We ran Boltzmann equation in r2SCAN+U on Mg<sub>2</sub>VO<sub>3</sub> (P-3m1) and found that its share of the lattice thermal conductivity that is tunnelling between modes at 300 K by the Boltzmann equation in r2SCAN+U is 0.82 % and its mean width of the phonons, as a share of their frequency, at 300 K by the Boltzmann equation in r2SCAN+U is 0.62 %.

We ran DFT-r2SCAN on a BaGa<sub>2</sub>Si<sub>4</sub>(100) slab (Cmc2<sub>1</sub>) and found that its surface energy is 1.01 J/m².

We ran phonons alone in PBEsol, with the spins held in order, at 300 K on Fe<sub>3</sub>Pt (Pm-3n) and found that its phonon-limited resistivity at 300 K is 6.35 μΩ cm and its phonon-limited mean free path of electrons at 300 K is 36.6 nm.

When ScMg<sub>9</sub>N<sub>2</sub> (R3m) is calculated with DFT-PBEsol, the magnetic moment is 0.00 μB per atom.

We ran DFT-r2SCAN on CoNi<sub>7</sub>Si<sub>8</sub> (P-1) and found that its volume is 11.8 Å³ per atom.

When a K<sub>2</sub>IrVO<sub>6</sub>(221) slab (Fm-3m) is calculated with DFT-r2SCAN (remark: perhaps lowered by a distortion), the surface energy is 0.52 J/m².

We ran DD-r2SCANH with spin-orbit coupling on GaGeAsS (P-6m2) and found that its calculated band gap is 1.31 eV.

We ran DFT-r2SCAN on copper aluminum sulfide (Pna2<sub>1</sub>) and found that its magnetic moment is 0.00 μB per atom.